Calculated properties

* the Σ21 (4-21)[11-2] symmetric tilt grain boundary in rock-salt TaC: LAK + Landauer transport (remark: the same calculation in r2SCAN missed its lab check on pure metals' clean boundaries) RA product 1.82 fΩ m², electron reflection coefficient R (mean) 66.3 %, Landauer conductance per unit area 0.3644 ×10¹⁵ S/m²